First-principles data

## MnCo2PtN [P4/mmm]
r2SCAN meta-GGA results
unsigned on-site spin magnetic moment (Mn, w/ SOC): 3.19 Bohr magnetons
unsigned on-site spin magnetic moment (Co, w/ SOC): 1.69 Bohr magnetons
unsigned on-site spin magnetic moment (Pt, w/ SOC): 0.34 Bohr magnetons
total spin magnetization with SOC: 7.33 μB per formula unit

## Br2H2Si [Fdd2]
r²SCAN+rVV10 results
convex hull distance ΔE_hull: 13 meV per atom
energy of cohesion: 2.95 eV per atom
density ρ: 2.76 g/cm3

## CaHfN4Zr2 [Imma]
r2SCAN meta-GGA results
formation energy per atom: -1.8 eV per atom

## AsBaPt [P-6m2]
r²SCAN+rVV10 results
average Ba Bader charge: 1.33 e
average Pt Bader charge: -0.85 e
average As Bader charge: -0.49 e

## N4ScTi5 [C2/m]
r2SCAN meta-GGA results
C11: 417 GPa
C12: 103 GPa
C13: 122 GPa
C22: 433 GPa
C23: 92.5 GPa
C33: 366 GPa

## AgCu2SiF8 [P-1]
r2SCAN meta-GGA results
average electron effective mass: 24.00 m_0

## AgAl4Ga3Sr2 [P-4m2]
r2SCAN meta-GGA results
ρλ along the worst axis: 73.0 ×10⁻¹⁶ Ω m²

## Ag3CaY2 [P4/mmm]
r2SCAN meta-GGA results
real relative permittivity (n² − k²) at 633 nm: -4.2
imaginary part of the dielectric function at 633 nm: 4.7

## CrGeNi [P-62m]
r2SCAN meta-GGA results
cell volume per atom: 13 A^3/atom

## Mg2Ni3Si2 [Pmma]
r2SCAN meta-GGA results
reflectance (λ = 450 nm): 47 %
reflectance (λ = 550 nm): 56 %
reflectance (λ = 633 nm): 60 %
reflectance (λ = 650 nm): 61 %

## ZnC6H2O4N2·2H2O [P-1]
r²SCAN+rVV10 results
formation energy per atom: -0.7 eV per atom

## F6InLiPd [P42nm]
r2SCAN meta-GGA results
mean local plus induced spin moment per Pd atom: 2 Bohr magnetons